At the r2SCAN level, monoclinic Hf$_3$O$_4$H$_4$ [P2$_1$/m] (element: Hf) shows an average screening-induced shift of the hafnium 4f7/2 level of 0.92 eV.